| compound | space group | case | functional | result |
|---|---|---|---|---|
| Ti₂Sn₂S₅Se₃ | No. 8 | neutral Sn antisite on the Se site (next to 2 Sn and 1 Ti), 24-atom supercell | r²SCAN+rVV10 | calculated gap between the highest occupied and lowest unoccupied levels 0.000 eV |
| SnSi₇Ge₈ | No. 156 | - | GFN1-xTB (tight binding) | calculated gap between the highest occupied and lowest unoccupied levels 0.123 eV |
| PbCdSn₂Se₄ | No. 6 | Sb-for-Sn substitution (site 2 of 2), substitution level 1/8 | HSE06 | calculated gap between the highest occupied and lowest unoccupied levels 0.000 eV |
| ullmannite-type IrBiTe | - | neutral Te vacancy, 48-atom supercell | PBEsol | calculated gap between the highest occupied and lowest unoccupied levels 0.152 eV |
| Pb5Sn2Se6Te | P1 | neutral Pb vacancy (site 1 of 5), 28-atom cell | LDA | calculated gap between the highest occupied and lowest unoccupied levels 0.000 eV; calculated largest eigenvalue gap in the neighborhood of the Fermi level 0.210 eV |
| Ga7N2P5 | I-4m2 | Cd substituting for Ga (site 4 of 4), 14.3% Cd | HSE06 | calculated gap between the highest occupied and lowest unoccupied levels 0.000 eV |
| In₃AlSb₄ | No. 160 | Se-for-Sb substitution (site 2 of 8), 4.17% Se doping | PBEsol | calculated gap between the highest occupied and lowest unoccupied levels 0.000 eV |
| CaGe₂O₅ | No. 2 | Ru-for-Ge substitution (site 3 of 3), substitution level 1/8 | r2SCAN | calculated gap between the highest occupied and lowest unoccupied levels 1.393 eV |
| InGa6As4Sb3 | P1 | neutral As vacancy (site 1 of 4), 28-atom cell | PBEsol | calculated gap between the highest occupied and lowest unoccupied levels 0.000 eV |
| Ga₆NP₃As₂ | No. 6 | Hg-for-Ga substitution (site 5 of 6), substitution level 1/12 | PBEsol | calculated gap between the highest occupied and lowest unoccupied levels 0.000 eV |
| CsRbTeF₆ | No. 143 | neutral F vacancy (4-fold site), 27-atom supercell | LDA | calculated gap between the highest occupied and lowest unoccupied levels 0.617 eV |
| Ga₅AlP₅As | No. 1 | neutral P vacancy (site 5 of 5), 24-atom supercell | HSE06 | calculated gap between the highest occupied and lowest unoccupied levels 0.000 eV |
| Sn₆Ge₅Si₅ | No. 156 | Al-for-Ge substitution (site 1 of 5), substitution level 1/15 | BEEF-vdW | calculated gap between the highest occupied and lowest unoccupied levels 0.000 eV |
| In5NP4 | Cm | neutral P vacancy (site 3 of 4), 30-atom cell | HSE06 | calculated gap between the highest occupied and lowest unoccupied levels 0.000 eV |
| kesterite-type Cu₂ZnGeTe₄ | - | In-for-Zn substitution, substitution level 1/4 | PBEsol | calculated gap between the highest occupied and lowest unoccupied levels 0.000 eV |
| Sn4GeSi3 | Amm2 | neutral Sn vacancy (next to 2 Si and 2 Sn), 32-atom cell | HSE06 | calculated gap between the highest occupied and lowest unoccupied levels 0.000 eV |
| Ga₃PAsSb | No. 1 | - | r²SCAN+D4 | calculated gap between the highest occupied and lowest unoccupied levels 0.051 eV |
| 24R-SiC | No. 160 | Se-for-C substitution (site 7 of 8), 12.5% Se doping | r2SCAN | calculated gap between the highest occupied and lowest unoccupied levels 0.000 eV |
| orthorhombic MgSiN₂ | - | Mn-for-Si substitution, substitution level 1/8 | HLE16 | calculated gap between the highest occupied and lowest unoccupied levels 0.368 eV |
| lanarkite-type Pb₂MoO₅ | - | F-for-O substitution (site 3 of 4), substitution level 1/20 | PBEsol | calculated gap between the highest occupied and lowest unoccupied levels 0.562 eV |
| In8As3Sb5 | Cm | - | HSE06 | calculated gap between the highest occupied and lowest unoccupied levels 0.064 eV |
| In₂Al₄PSb₅ | No. 1 | neutral P antisite on the Al site (site 1 of 4), 24-atom supercell | MS1 | calculated gap between the highest occupied and lowest unoccupied levels 0.000 eV |
| Ga₂Al₂N₃P | No. 35 | - | WC | calculated gap between the highest occupied and lowest unoccupied levels 0.184 eV |
| K₂MnI₅ | No. 107 | neutral Mn vacancy, 32-atom supercell | PBEsol | calculated gap between the highest occupied and lowest unoccupied levels 0.000 eV |
| Ga₆AsSb₅ | No. 5 | - | BEEF-vdW | calculated gap between the highest occupied and lowest unoccupied levels 0.000 eV |
| K2PdF6 | P-3m1 | neutral Pd interstitial, 27-atom cell | GW (G₀W₀@r²SCAN) | calculated gap between the highest occupied and lowest unoccupied levels 2.781 eV |
| orthorhombic HgO | - | Bi-for-Hg substitution, 25% Bi doping | HSE06+D3(BJ) | calculated gap between the highest occupied and lowest unoccupied levels 0.000 eV |
| Nb₃Al₂C | No. 213 | Zn-for-Al substitution, 6.25% Zn doping | r²SCAN+D3(BJ)-ATM | calculated gap between the highest occupied and lowest unoccupied levels 0.000 eV |
| PtBr₂I₂ | No. 65 | - | LDA | calculated gap between the highest occupied and lowest unoccupied levels 0.169 eV |
| Mg₂CoWO₆ | No. 146 | - | PBEsol | calculated gap between the highest occupied and lowest unoccupied levels 0.240 eV |
| In6NP2As3 | P1 | neutral In vacancy (site 2 of 6), 24-atom cell | r²SCAN+D3(BJ) | calculated gap between the highest occupied and lowest unoccupied levels 0.000 eV |
| Pb₂HfTiO₆ | No. 8 | neutral O vacancy (site 4 of 4), 30-atom supercell | HSE06 | calculated gap between the highest occupied and lowest unoccupied levels 1.636 eV |